formula; case; method; remark; result
reaction SiI* → I* + Si* on Si-terminated C49-TiSi2(021) (axes a < c < b); -; r2SCAN+rVV10//rev-vdW-DF2; not checked against measurements; reaction energy for separately adsorbed reactants and products -0.35 eV
amorphous Ta3N5; reaction Ta-N + HF → Ta-F + H-N of one molecule with one Ta-N bond, at one 2.16 Å bond picked as typical, with the attacked Ta bonded to 7 N, and the leaving N to 4 Ta at angles of 101°, 102° and 138° to the bond; r2SCAN on r2SCAN+rVV10 geometries; "the same calculation in r2SCAN+rVV10 missed its lab check on reaction energies; a learned potential made the glass; other bonds change too; the search is unsure in glasses with a metal; the molecule falls apart with no barrier; the search may have missed a lower form"; ΔE_rxn (vs. free molecule + empty glass, negative = favourable) 0.66 eV